First-principles data

the gas-phase reaction AlEt2Cl + HF → AlEt2F + HCl was studied in transition-state theory on r2SCAN-D4//PBE0-D3(BJ) (remark: not checked against measurements; the saddle lies below the separated products; the reactants first form a complex; the barrier from the reactants' complex may be much higher), where its lg(k′/s⁻¹) at 400 °C and 100 Pa coreactant partial pressure, pseudo-first-order equals 6.4. Within transition-state theory on r2SCAN-D4//PBE0-D3(BJ), the gas-phase reaction AlH3(NEtMe2) + H2O → AlH2(OH)(NEtMe2) + H2 (remark: not checked against measurements; the barrier from the reactants' complex may be much higher) is found to have a lg(k′/s⁻¹) at 200 °C and 100 Pa coreactant partial pressure, pseudo-first-order of 0.2, a lg(k′/s⁻¹) at 300 °C and 100 Pa coreactant partial pressure, pseudo-first-order of 0.6 and a lg(k′/s⁻¹) at 400 °C and 100 Pa coreactant partial pressure, pseudo-first-order of 0.8. the gas-phase reaction Te(OtBu)2 + H2O → Te(OH)(OtBu) + tBuOH was studied in transition-state theory on r2SCAN-D4//ωB97M-V (remark: not checked against measurements; the barrier from the reactants' complex may be much higher), where its lg(k′/s⁻¹) at 200 °C and 100 Pa coreactant partial pressure, pseudo-first-order equals -3.0, its lg(k′/s⁻¹) at 300 °C and 100 Pa coreactant partial pressure, pseudo-first-order equals -2.0 and its lg(k′/s⁻¹) at 400 °C and 100 Pa coreactant partial pressure, pseudo-first-order equals -1.4. Within transition-state theory on ωB97M-V//PBE0-D3(BJ), the gas-phase reaction Sn(NEtMe)4 + HF → SnF(NEtMe)3 + HNEtMe (remark: not checked against measurements; the reactants first form a complex; the barrier from the reactants' complex may be much higher) is found to have a lg(k′/s⁻¹) at 300 °C and 100 Pa coreactant partial pressure, pseudo-first-order of 6.3 and a lg(k′/s⁻¹) at 400 °C and 100 Pa coreactant partial pressure, pseudo-first-order of 5.6. the gas-phase reaction Ir(allyl)(C2H4)2 + NH3 → Ir(NH2)(C2H4)2 + propene was studied in transition-state theory on ωB97M-V//PBE0-D3(BJ) (remark: not checked against measurements; the barrier from the reactants' complex may be much higher), where its lg(k′/s⁻¹) at 200 °C and 100 Pa coreactant partial pressure, pseudo-first-order equals -11.7, its lg(k′/s⁻¹) at 300 °C and 100 Pa coreactant partial pressure, pseudo-first-order equals -9.4 and its lg(k′/s⁻¹) at 400 °C and 100 Pa coreactant partial pressure, pseudo-first-order equals -7.8. the gas-phase reaction Zn(OtBu)2 + H2O → Zn(OH)(OtBu) + tBuOH was studied in transition-state theory on r2SCAN-D4//PBE0-D3(BJ) (remark: not checked against measurements; the saddle lies below the separated products; the reactants first form a complex; the barrier from the reactants' complex may be much higher), where its lg(k′/s⁻¹) at 200 °C and 100 Pa coreactant partial pressure, pseudo-first-order equals 5.0, its lg(k′/s⁻¹) at 300 °C and 100 Pa coreactant partial pressure, pseudo-first-order equals 4.4 and its lg(k′/s⁻¹) at 400 °C and 100 Pa coreactant partial pressure, pseudo-first-order equals 4.1. the gas-phase reaction SiH2Br2 + H2O → SiH2Br(OH) + HBr was studied in transition-state theory on ωB97M-V//PBE0-D3(BJ) (remark: not checked against measurements; the barrier from the reactants' complex may be much higher), where its lg(k′/s⁻¹) at 200 °C and 100 Pa coreactant partial pressure, pseudo-first-order equals -2.7, its lg(k′/s⁻¹) at 300 °C and 100 Pa coreactant partial pressure, pseudo-first-order equals -1.8 and its lg(k′/s⁻¹) at 400 °C and 100 Pa coreactant partial pressure, pseudo-first-order equals -1.1. Within transition-state theory on ωB97M(2)//PBE0-D3(BJ), the gas-phase reaction Bi(OtBu)3 + HF → BiF(OtBu)2 + tBuOH (remark: not checked against measurements; the reactants first form a complex; the barrier from the reactants' complex may be much higher) is found to have a lg(k′/s⁻¹) at 200 °C and 100 Pa coreactant partial pressure, pseudo-first-order of 5.8, a lg(k′/s⁻¹) at 300 °C and 100 Pa coreactant partial pressure, pseudo-first-order of 5.2 and a lg(k′/s⁻¹) at 400 °C and 100 Pa coreactant partial pressure, pseudo-first-order of 4.7. the gas-phase reaction W(NtBu)2(NMe2)2 + SiH4 → W(NtBu)2H(NMe2) + SiH3(NMe2) was studied in transition-state theory on ωB97M(2)//PBE0-D3(BJ) (remark: not checked against measurements; a lower saddle may have been missed), where its lg(k′/s⁻¹) at 200 °C and 100 Pa coreactant partial pressure, pseudo-first-order equals -4.4, its lg(k′/s⁻¹) at 300 °C and 100 Pa coreactant partial pressure, pseudo-first-order equals -3.4 and its lg(k′/s⁻¹) at 400 °C and 100 Pa coreactant partial pressure, pseudo-first-order equals -2.7. Within transition-state theory on PBE0-D3(BJ), the gas-phase reaction Zr(NEt2)4 + H2O → Zr(NEt2)3(OH) + HNEt2 (remark: not checked against measurements; the reactants first form a complex; the barrier from the reactants' complex may be much higher) is found to have a lg(k′/s⁻¹) at 200 °C and 100 Pa coreactant partial pressure, pseudo-first-order of 2.9, a lg(k′/s⁻¹) at 300 °C and 100 Pa coreactant partial pressure, pseudo-first-order of 2.6 and a lg(k′/s⁻¹) at 400 °C and 100 Pa coreactant partial pressure, pseudo-first-order of 2.5. Within transition-state theory on ωB97M(2)//PBE0-D3(BJ), the gas-phase reaction Sn(tBu)(NMe2)3 + H2O → Sn(tBu)(NMe2)2(OH) + HNMe2 (remark: not checked against measurements; the reactants first form a complex; the barrier from the reactants' complex may be much higher) is found to have a lg(k′/s⁻¹) at 200 °C and 100 Pa coreactant partial pressure, pseudo-first-order of 1.8, a lg(k′/s⁻¹) at 300 °C and 100 Pa coreactant partial pressure, pseudo-first-order of 1.8 and a lg(k′/s⁻¹) at 400 °C and 100 Pa coreactant partial pressure, pseudo-first-order of 1.9. Within transition-state theory on r2SCAN-D4//PBE0-D3(BJ), the gas-phase reaction VI4 + H2O → VI3(OH) + HI (remark: not checked against measurements; the barrier from the reactants' complex may be much higher) is found to have a lg(k′/s⁻¹) at 200 °C and 100 Pa coreactant partial pressure, pseudo-first-order of -0.5, a lg(k′/s⁻¹) at 300 °C and 100 Pa coreactant partial pressure, pseudo-first-order of 0.2 and a lg(k′/s⁻¹) at 400 °C and 100 Pa coreactant partial pressure, pseudo-first-order of 0.7.